| Compound | Symmetry | Case | Method | Distance from As to its nearest atom (at the core, charge +3) [Å] | Löwdin charge of As (at the core, charge +3) [e] | Distance of its best site from the core's centre (charge +3) [Å] | Excess Voronoi volume of its best site in the clean core (charge +3) [%] |
|---|---|---|---|---|---|---|---|
| ZnO | P6<sub>3</sub>mc | As replacing O at a screw-type threading dislocation with a c-type Burgers vector, b = [0001], line direction [0001], lowest-energy core found, one defect every 10.4 Å along the line | DFT (r2SCAN) | 1.80 | 0.31 | 0.8 | -3.3 |